DFT results

formula, case, method, shortest bond length Ga-N [Å], longest bond length Ga-N [Å], bond length Ga-N (to the adsorbate) [Å]
clean GaN(10-10) slab, "surface Ga atom (bonded to 3 N, and to N of the adsorbate; level with the adsorbate-free surface's top heavy atom) beside intact adsorbed pyridine, coverage 1.01 × 10¹⁴ cm⁻²", r²SCAN+rVV10, 1.85, 1.94, 2.07